Simulation summary

compound	functional	remark	log10 of the forward rate constant in s⁻¹ at 200 °C	log10 of the forward rate constant in s⁻¹ at 300 °C	log10 of the forward rate constant in s⁻¹ at 400 °C	log10 of the reverse rate constant in s⁻¹ at 300 °C, per site at unit coverages
CH₂CHCH₂* dissociation to CH₂CHCH* + H* at the (0001) surface of cobalt	harmonic transition-state theory on rev-vdW-DF2	this method missed its lab check on barriers	9.0	9.7	10.2	8.9